| crystal | symmetry | theory | result |
|---|---|---|---|
| MgTi2O2(PO4)2 | #14 | r²SCAN | Ti 3d PDOS per atom integrated over occupied states 2.0; centroid of the occupied Ti 3d PDOS (E_VBM = 0) -3.01 eV; P 3p PDOS per atom integrated over occupied states 1.0; centroid of the occupied P 3p PDOS (E_VBM = 0) -5.27 eV; O 2p PDOS per atom integrated over occupied states 5.0; centroid of the occupied O 2p PDOS (E_VBM = 0) -2.66 eV |
| CaIn2Ga4 | #63 | r²SCAN | Ga 4p PDOS per atom integrated over occupied states 2.3; occupied Ga 4p band center relative to the Fermi level -3.50 eV |